First-principles data

KSc17Se25 in P1 by DFT (r2SCAN) -> magnetic moment 0.00 μB/atom
orthorhombic NbVN3 in Cmcm by DFT (r2SCAN) (remark: the magnetic order is undecided) -> magnetic moment 0.00 μB/atom
rhombohedral LiAc2TaO6 in R-3 by PBE0 -> calculated band gap 6.66 eV
ScMoGe in I4/mmm by DFT (r2SCAN) -> volume 17.6 Å³/atom
Bi8Al2CrSi9O36 in Pm by DFT (r2SCAN) -> shear modulus 39 GPa, Young's modulus 96 GPa
K2BiNbO6 in P23 by DFT (r2SCAN) -> density 4.92 g/cm³, energy above competing phases 47 meV/atom, cohesive energy 4.73 eV/atom
tetragonal Nb3Pd2Te in I4/mmm by DFT (r2SCAN) -> formation energy -0.31 eV/atom
trigonal SrZn2F6(11-22) slab in P-31m by DFT (r2SCAN) -> surface energy 0.58 J/m2
La2ThSiTe3 in P212121 by r2SCAN+rVV10 -> formation energy -1.43 eV/atom
cubic Li3AcN2 in Ia-3 by hybrid DFT (HSE06) -> calculated band gap 1.85 eV
tetragonal NbMoC(001) slab in P4/nmm, slab: large by the study of adsorption in BEEF-vdW (on RPBE's structures) -> spread of the adsorption energy of H over BEEF-vdW's ensemble 0.12 eV, spread of the adsorption energy of S over BEEF-vdW's ensemble 0.12 eV, spread of the adsorption energy of H less that of S over BEEF-vdW's ensemble 0.16 eV
rhombohedral Ba3PbZrS6 in R-3c by hybrid DFT (HSE06) -> calculated least direct gap 2.26 eV